Computed values

Compound  System  Theory  Remark  Static dielectric constant perpendicular to c at fixed strain  Clamped static relative permittivity along the c axis
wurtzite Zn0.67Mg0.33O with Y on 8.33% of the cation sites and compensating vacancies on 4.17% of the cation sites  stress-free, one quasi-random Zn26Mg16Y4O48 cell  HSE06  not checked against measurements  8.36  10.57
wurtzite Al0.75Sc0.25N with Zr on 6.25% of the cation sites and compensating vacancies on 2.08% of the cation sites  (0001) film at -2% biaxial strain, one quasi-random Al32Sc12Zr3N48 cell  r²SCAN+rVV10  not checked against measurements  9.46  13.81
wurtzite-structure ZnO with 4.17% of its cation sites occupied by Ca  0 GPa, Zn$_{46}$Ca$_2$O$_{48}$ quasirandom supercell, single configuration  r²SCAN+rVV10  not checked against measurements  8.62  9.52
Zn/Ti co-substituted wurtzite GaN with cation-site fractions of 8.33% Zn and 8.33% Ti  0 GPa, Ga$_{40}$Zn$_4$Ti$_4$N$_{48}$ quasirandom supercell, single configuration  HSE06  not checked against measurements  10.11  11.96
Li/Zr co-substituted wurtzite GaN with cation-site fractions of 12.5% Li and 25% Zr  0 GPa, Ga$_{30}$Zr$_{12}$Li$_6$N$_{48}$ quasirandom supercell, single configuration  r²SCAN+rVV10  not checked against measurements  11.40  18.49
wurtzite-structure GaN with 33.3% of its cation sites occupied by Gd  0 GPa, Ga$_{32}$Gd$_{16}$N$_{48}$ quasirandom supercell, single configuration  r2SCAN  not checked against measurements  12.04  15.15
wurtzite-structure AlN with 8.33% of its cation sites occupied by Gd  0 GPa, Al$_{44}$Gd$_4$N$_{48}$ quasirandom supercell, single configuration  HSE06  -  8.49  10.28
Li/Hf co-substituted wurtzite AlN with cation-site fractions of 2.08% Li and 4.17% Hf  0 GPa, Al$_{45}$Hf$_2$LiN$_{48}$ quasirandom supercell, single configuration  LDA  -  8.39  10.28
wurtzite AlN co-doped with Zn on 8.33% of cation sites and O on 8.33% of anion sites  0 GPa, Al$_{44}$Zn$_4$N$_{44}$O$_4$ quasirandom supercell, single configuration  r²SCAN+rVV10  -  7.91  9.28
Zn/Si co-substituted wurtzite AlN with cation-site fractions of 12.5% Zn and 12.5% Si  0 GPa, Al$_{36}$Zn$_6$Si$_6$N$_{48}$ quasirandom supercell, single configuration  HSE06  -  8.32  9.63
wurtzite AlN with Ca on 16.7% of the cation sites and Ti on 16.7% of the cation sites  stress-free, one quasi-random Al32Ca8Ti8N48 cell  LDA  -  10.64  13.16
w-Al$_{0.75}$Sc$_{0.25}$N with Be at 6.25% of the metal sites and charge-balancing vacancies at 2.08% of the N sites  0 GPa, Al$_{33}$Sc$_{12}$Be$_3$N$_{47}$ quasirandom supercell, single configuration  LDA  -  9.66  12.35
Zn/Hf co-substituted wurtzite Al$_{0.67}$Sc$_{0.33}$N with cation-site fractions of 2.08% Zn and 2.08% Hf  0 GPa, Al$_{30}$Sc$_{16}$HfZnN$_{48}$ quasirandom supercell, single configuration  HSE06  -  9.37  13.41
wurtzite GaN with Zn on 8.33% of the cation sites and Hf on 8.33% of the cation sites  (0001) film at -2% biaxial strain, one quasi-random Ga40Zn4Hf4N48 cell  r2SCAN  not checked against measurements  9.72  11.70
wurtzite-structure GaN with 16.7% of its cation sites occupied by Gd  (0001) film, equibiaxial strain -1%, one SQS realization, cell contents Ga$_{40}$Gd$_8$N$_{48}$  r2SCAN  not checked against measurements  10.71  12.44
wurtzite ZnO with Ca on 8.33% of the cation sites  (0001) film at -1% biaxial strain, one quasi-random Zn44Ca4O48 cell  LDA  not checked against measurements  8.87  9.74